Calculated properties

| compound | system | method | remark | result |
|---|---|---|---|---|
| SiOF + OH dissociation channel of the isolated SiOF(OH) molecule | - | B2GP-PLYP-D3(BJ)//ωB97X-D3(BJ) | not checked against measurements | bond dissociation energy at 0 K 5.28 eV |
| elementary step BHI* + * → BI* + H* on Mo(321) | - | RPBE//rev-vdW-DF2 | a lower path, on which other bonds change too, may exist; further bonds break past the saddle | activation barrier from the adsorbed reactant 0.66 eV |
| gaseous triethylaluminium (AlEt3) | C atom (bonded to 3 H and C; one of 3 alike), in the isolated-molecule limit | PBEsol ΔSCF on r2SCAN+rVV10 geometries | its lab check passed, but lacked some of these elements | core-level C 1s binding energy (from the vacuum level, calibrated to one measured line) 290.37 eV; core-level C 1s binding-energy shift (relative to C bonded to 4 H in gaseous CH4) -0.47 eV |
| the gas-phase dissociative ionization e⁻ + SiEt(NMe2)3 → SiEt(NMe2)2⁺ + NMe2 + 2 e⁻ | - | PBE0-D3(BJ)//ωB97X-D3(BJ) | not checked against measurements | thermochemical threshold energy at 0 K 9.09 eV |
| elementary step HCOOH* + * → COOH* + H* on Ru(0001) | - | harmonic transition-state theory on rev-vdW-DF2 | this method missed its lab check on barriers | log10 of the forward rate constant in s⁻¹ (200 °C) 10.9; log10 of the forward rate constant in s⁻¹ (300 °C) 11.1; log10 of the forward rate constant in s⁻¹ (400 °C) 11.3; log10 of the backward rate constant in s⁻¹ (300 °C, per site at unit coverages) 4.3; log10 of the reaction probability per collision from the gas (300 °C) 0.0 |
| 4H-SiC with SiO2 films on its polar faces (model 4) | Si atom (bonded to 4 O at 1.59 to 1.63 Å; 4.7 Å into the amorphous SiO2 from the interface at the Si face (0001) of 4H-SiC) in a stack | PBEsol ΔSCF on HSE06 geometries | atoms' shifts narrowly missed their lab check; one small model of the interface; the frozen core made Si's shifts 12% too large in test molecules; includes this model's interface dipole | core-level Si 2p binding-energy shift (relative to the mean line inside the 4H-SiC) 2.46 eV; initial-state part of the Si 2p shift (relative to the mean line inside the 4H-SiC) 0.91 eV; final-state (screening) part of the Si 2p shift (relative to the mean line inside the 4H-SiC) 1.55 eV |
| P63mc ZnO containing 1.2×10²¹ cm⁻³ of Y_Zn substitutional defects (2.78% of Zn sites) | periodic neutral impurities, r2SCAN lattice of the undoped host, spin-orbit coupling neglected | LAK on r2SCAN geometries | not checked against measurements | number of free electrons per dopant 1 |
| Rh + Ta system (two neutral atoms in free space) | spin treatment: unrestricted, state: lowest found | scalar-relativistic r2SCAN | - | expectation value of S² (0.8 Å apart) 2.55; expectation value of S² (0.9 Å apart) 2.02; expectation value of S² (1 Å apart) 2.13; expectation value of S² (1.1 Å apart) 2.20; expectation value of S² (1.2 Å apart) 1.06; expectation value of S² (1.3 Å apart) 2.01 |
| oxygen vacancy in amorphous InGaZnO4 (cooling rate 270 K/ps) | - | DD-PBE0 + transition-state theory with r2SCAN prefactors | a learned potential made the glass; not checked against measurements | standard deviation over samples of the activation energy of the defect's diffusivity (charge +2, 100 to 400 °C) 0.31 eV |
| amorphous In-Zn oxide (In:Zn = 1:3) | O atom (bonded to 2 In and 2 Zn at 2.00 to 2.34 Å), defect-free, quenched sample 4 | HSE06 on r2SCAN geometries | such values missed their lab check; a learned potential made the glass | quadrupole coupling C_Q of ¹⁷O -1.76 MHz |
| a-SiCN:H with 21 at.% H (modeled as Si46N32C26H28) | one triplet O2 molecule, lowest-energy site in one cell, centered 2.49 Å from the nearest atom of the pristine glass, shortest contact O–H 2.44 Å | rev-vdW-DF2 on r2SCAN+rVV10 geometries | not checked against measurements; the glass is a bond-switching model; the search can miss sites where the gas takes an electron or reacts; for the intact gas, which may also react with the glass | solution energy (from the free gas, negative if bound) -0.27 eV |
| the gas-phase dissociation GaHBr2 → GaHBr + Br | - | PBE0-D3(BJ)//ωB97X-D3(BJ) | not checked against measurements | bond dissociation energy at 0 K 3.69 eV |
| theta-Al2O3 | H interstitial complexed with a F dopant on an O site, lowest formation energy configuration for each q | hybrid DFT (HSE06) | not checked against measurements | relaxation volume (charge 0) 5.9 Å³; slope of the formation energy with tensile biaxial strain in the (001) plane (charge 0) -61 meV/%; slope of the formation energy with tensile strain under uniaxial stress along [100] (charge 0) -43 meV/% |
| gaseous WO2(NH2)⁻ | singlet, anion of: amidodioxotungsten | ωB97X-D3(BJ) | - | zero-point energy 0.826 eV; lowest harmonic wavenumber 118 cm-1; highest harmonic wavenumber 3693 cm-1 |
| titanium-doped ZrO2 in the polar Pca2_1 phase, Ti on 12.5% of cation sites | (111)-oriented film, ε = 0% (biaxial), one Zr28Ti4O64 special quasirandom structure, monodomain, x1 along the long cell axis, x3 along P referenced to fluorite | r2SCAN+rVV10 | - | clamped-ion piezoelectric constant e33 0.67 C/m²; internal-strain part of the piezoelectric constant e33 -3.56 C/m²; clamped-ion elastic constant C33 430 GPa |
| conversion of the ring species cyclo[CCHCHCHCHCH]* to cyclo[CCCHCHCHCH]* with release of H* onto Ir(111) | - | r2SCAN+rVV10//rev-vdW-DF2 | not checked against measurements | reaction energy (each species adsorbed separately) 0.37 eV |